Computed values

Formula & Space group & System & Functional & Remark & Result \\
\hline
amorphous MoN & - & without spin & r2SCAN meta-GGA & not checked against measurements; a learned potential made the glass; rough, from one cell & bulk modulus 240 GPa \\
elementary step TiCl4* + * → TiCl3* + Cl* on C54-TiSi2(111) with Si termination & - & - & harmonic transition-state theory on RPBE//rev-vdW-DF2 & the reactant is unbound in this method, so this means little & decadic logarithm of the forward rate coefficient in s⁻¹ at 200 °C 13.0; decadic logarithm of the forward rate coefficient in s⁻¹ at 300 °C 13.1; decadic logarithm of the forward rate coefficient in s⁻¹ at 400 °C 13.1 \\
BN & F-43m & F on N's site, charge +1, 1 unpaired electron & HSE06 hybrid DFT & from a small supercell, whose images affect the defect strongly; rough, as its distortion may be an artifact of one k-point & distance between F and its nearest B neighbour 1.65 angstrom; F–B distance to the 2nd nearest B atom 1.68 angstrom; 3rd shortest F–B interatomic distance 1.94 angstrom; 4th shortest F–B interatomic distance 1.96 angstrom \\
AlCl3 on pristine cubic (bixbyite) In2O3(111) & - & coverage 0.56 per nm², intact & rev-vdW-DF2//r2SCAN+rVV10 & not checked against measurements & binding energy relative to ½ Al2Cl6 (negative = more stable than ½ Al2Cl6) -2.25 eV \\
a-In-Zn-O (cation ratio In:Zn = 5:1) & - & In atom (neighbours O at 2.05, 2.09, 2.11, 2.18 and 2.23 Å; nearest metal In at 3.26 Å; 2.74 Å from the defect) at an O vacancy (charge +1; the missing O was bonded to 3 In and 1 Zn; nearest metals In at 1.7 Å, Zn at 2.4 Å, In at 2.7 Å, In at 2.9 Å and In at 2.9 Å) & r2SCAN meta-GGA & not checked against measurements; a learned potential made the glass; it may ionize in a larger cell; this method's Ga and In couplings were 30 to 70% too small in two measured radicals; the isotropic part lacks core polarization; this form is never the stable one in HSE06 & A_iso(¹¹⁵In) 275 MHz; ¹¹⁵In HFCC (smallest-magnitude principal component) 266 MHz; ¹¹⁵In hyperfine coupling tensor principal component (intermediate in magnitude) 267 MHz; largest-magnitude eigenvalue of the In-115 hyperfine matrix 292 MHz \\
a-Si3N4 with 4.3 NH2/nm² and 4.3 NH/nm² & - & inhibitor layer of 1,2-ethanedithiol (bound by ethanedithiol + NH2* → C2H5S2* + NH3), 1.16 nm² cell & optB88-vdW//r2SCAN+rVV10 & r2SCAN+rVV10 missed its lab check on layers' densities and losses; one patch of a glass that a learned potential made; the slab has a lower form; this layer may not form & saturation packing density, limited by available sites or by a loss of over 0.6 eV in energy gain relative to the first molecule 3.4 molecules per nm² \\
[VO2(C4H6O6)(H2O)3]⁺(aq) & - & distorted octahedral, singlet, ligand bound by 1 carboxyl O, protonated at alcohol O ×2 and carboxyl O ×2; ligand, in any protonation state: L-tartrate & ωB97M-V/SMD//B3LYP-D4 with no outer waters & - & q_IAO(V) 1.39 e; intrinsic atomic orbital charge on the L-tartrate ligand 0.19 e; average net charge per oxo ligand from IAO population analysis -0.54 e; average IAO charge per water ligand 0.17 e; intrinsic atomic orbital (IAO) charge of the most positive hydrogen 0.450 e \\
clean (0001) surface of ruthenium & - & H2O adsorbed on a full inhibitor layer of hexafluoroacetylacetone (enol) (bound by Hhfac → C5HO2F6* + ½ H2; 2.5 per nm²), 1.57 nm² cell & r2SCAN+rVV10 & includes a rearrangement of the surface & change in surface dipole moment per simulation cell upon adsorption (positive when its positive end faces outward) 0.08 e Å; work function change upon adsorption -0.09 eV; ZPE correction to the adsorption energy 0.12 eV; adsorption entropy from harmonic vibrational frequencies at 250 °C and 1 bar -163 J/(mol K) \\
Si-Si scission by HF2⁻(aq) (Si model cluster: SiH2(OH)-SiF3) & - & 3 further explicit waters, etchant at 1 mol/L, associative path & LC-ωPBE-D3(BJ)/SMD//B3LYP-D4 & this method missed its lab check; the change with temperature is unreliable & log10 of the reaction rate per bond in 1/s from the Eyring equation at 80 °C with 1 M etchant 4.6 \\
amorphous In-Ga-Zn oxide (In:Ga:Zn = 4:2:3) & - & Zn atom (bonded to 5 O; 2.59 Å from the defect) at an O vacancy holding one H (charge -1; as H on metal; the missing O was bonded to 3 In and 1 Zn; nearest metals In at 1.9 Å, In at 2.2 Å, In at 2.2 Å, In at 2.4 Å and Zn at 2.9 Å) & HSE06 on r2SCAN geometries & such values missed their lab check; a learned potential made the glass; it may ionize in a larger cell; metals trap two of the electrons, and in HSE06 such forms are almost never as stable as charge +1 & ⁶⁷Zn quadrupolar coupling constant C_Q 14.2 MHz \\
gaseous TiI4 & - & 10 Pa in 100 Pa of N2 & PBE0-D3(BJ) & not checked against measurements & lg of the equilibrium fraction of formula units occurring as monomers at 100 °C 0.0; lg of the equilibrium fraction of formula units occurring as monomers at 200 °C 0.0; lg of the equilibrium fraction of formula units occurring as monomers at 300 °C 0.0; lg of the equilibrium fraction of formula units occurring as monomers at 400 °C 0.0 \\
surface reaction CH2C(O)CHC(CH2)O* + O* ⟶ CH2C(O)CHC(CH)O* + OH* on the Mo(111) slab & - & - & optB88-vdW//rev-vdW-DF2 & the same calculation in rev-vdW-DF2 missed its lab check & ETS − EIS, with the reactants adsorbed separately as the initial state 1.42 eV \\
gas-phase reaction CoCl2(thf) → CoCl2 + THF & - & thf: tetrahydrofuran & ωB97M(2)//PBE0-D3(BJ) & this method missed its lab check & bond dissociation enthalpy (BDE) at 298 K 91.5 kJ mol⁻¹ \\
the gas-phase reaction CH2NH → CH2N + H & - & - & a collision-limit estimate on CCSD(T)//PBE0-D3(BJ) with Lindemann falloff & not checked against measurements & log10 of an upper bound on the rate constant in s⁻¹ at 300 °C, in 100 Pa of N2 -20.5 \\
Cl/Si(100)-(2×1) at one Cl per dimer atom & - & reaction Cl* + SiH3Cl → H* + SiH2Cl2, 1.18 nm² cell & rev-vdW-DF2//r2SCAN+rVV10 & r2SCAN+rVV10 missed its lab check on barriers & Ea from the adsorbed state 1.41 eV; ETS relative to the separated reactants 1.22 eV \\
breaking of the Ga-N bond in [Ga(OH)3-NH2]⁻ (a model cluster for GaN under alkaline conditions) by HF in aqueous solution & - & 3 further explicit waters, etchant at 1 mol/L, a path on which the metal first binds the new group & LC-ωPBE-D3(BJ)/SMD//B3LYP-D4 & this method missed its lab check; the metal has fewer neighbors than in many solids, so may react far more easily than its film; the metal may hold too few waters; ωB97M-V's barriers on metals are below measured ones & Δ‡G at 25 °C (greatest increase from the reactants or any preceding local minimum) 18.3 kJ mol⁻¹; log10 of the reaction rate per bond in 1/s from the Eyring equation at 25 °C with 1 M etchant 9.6 \\
gas-phase reaction SiCl2(NH2)2 → SiCl2(NH2) + NH2 & - & - & PBE0-D3(BJ) & - & d_reactant(Si-N), leaving ligand 1.689 angstrom; total WMBO to the leaving ligand 0.90; relaxed stretching force constant of the bond being broken 449 N/m; QTAIM charge of the leaving ligand in the reactant -0.76 e; non-ZPE-corrected dissociation energy to fragments in their unrelaxed geometries 476 kJ mol⁻¹ \\
gas-phase dissociative ionization e⁻ + Nb(NtBu)H → Nb(NtBu)⁺ + H + 2 e⁻ & - & - & CCSD(T)//ωB97X-D3(BJ) & not checked against measurements; some of this molecule's thresholds have a large triples correction & thermodynamic threshold energy at 0 K 9.32 eV \\
tetragonal ZrO2 (P42/nmc) whose cation sites are 6.25% Y and 3.12% Ge and whose O sites are 1.56% vacant for charge compensation & - & stress-free, one quasi-random Zr29Y2GeO63 cell & HSE06 hybrid DFT & not checked against measurements & mean electronic dielectric constant 4.64 \\
a-SiO2 with an OH site density of 4.1 sites/nm² & - & tetrakis(dimethylamido)hafnium adsorbed on a full inhibitor layer of butyltrihydroxysilane (bound by Si(nBu)(OH)3 + H* → SiC4H11O2* + H2O; 2.8 per nm²), less one molecule per cell,, 1.45 nm² cell, gas at 10 Pa & transition-state theory on r2SCAN+rVV10 & not checked against measurements; a better pose may have been missed; one patch of a glass that a learned potential made; the slab has a lower form; with estimated vibrations & log10 of the equilibrium fractional coverage by the intact molecule at 250 °C, ignoring reactions -8.5 \\
hydrogen-covered Si(001)-(2×1) surface, apart from the reaction site, with one arsenic atom directly underneath that site & - & reaction SiH2Cl2(g) → SiH2Cl* + Cl* (dissociative adsorption) at the two atoms of one dimer (bare Si and bare Si), 2.36 nm² cell & transition-state theory on r2SCAN+rVV10 & this method missed its lab check on barriers; a barrierless path may exist & common logarithm of the barrier-crossing frequency per free site, in s⁻¹, from the gas at 1 Torr and 400 °C 1.4; common logarithm of the barrier-crossing frequency per free site, in s⁻¹, from the gas at 1 Torr and 600 °C 1.5; common logarithm of the barrier-crossing frequency per free site, in s⁻¹, from the gas at 1 Torr and 800 °C 1.5; common logarithm of the barrier-crossing frequency per free site, in s⁻¹, from the gas at 1 Torr and 1000 °C 1.6; log10 of the rate constant in s⁻¹ from the adsorbed state at 400 °C 9.8; log10 of the rate constant in s⁻¹ from the adsorbed state at 600 °C 10.3 \\
inward diffusion of O at the Al-terminated RuAl(100) surface & - & 1.4 O atoms/nm², from its most stable site on the surface to that up to 2.15 Å deep & BEEF-vdW on rescaled rev-vdW-DF2 geometries & not checked against measurements & effective barrier for the overall process, ZPE not included 4.17 eV \\
clean TiN(100) surface & - & reaction [C4H9S]* + Mo(PhEt)2 → [C4H9S]Mo(PhEt)* + PhEt (Mo(PhEt)2 = bis(ethylbenzene)molybdenum) at a full inhibitor layer of butanethiol (bound by BuSH → C4H9S* + ½ H2; 5.6 per nm²), less one molecule per cell,, 1.78 nm² cell & r2SCAN+rVV10 & not checked against measurements; a structure isn't fully relaxed; from a constrained structure, not a true saddle; the reference layer relaxed to a lower form & ETS relative to the separated reactants 2.73 eV \\
aqueous-phase Ge–H bond cleavage by H2O in a GeH(GeH3)(OH)–H cluster representing germanium & - & 3 further explicit waters, in pure water, direct path with no adduct & PBE0-D3(BJ)/SMD//B3LYP-D4 & this method missed its lab check & ΔGRC relative to isolated reactants (T = 25 °C) 11.0 kJ mol⁻¹; Gibbs energy of activation Δ‡G from separated reactants (germanium–oxygen bond formation, germanium–hydrogen bond cleavage and 3 hydrogen transfers, T = 25 °C) 150.5 kJ mol⁻¹; ΔG(separated reactants → product complex) at 25 °C 2.3 kJ mol⁻¹ \\